First-principles data

* diffusion of the pair of substitutional S and a vacancy on Ir sites in bulk CsCl-type IrAl: r²SCAN (remark: not checked against measurements) diffusion barrier 4.65 eV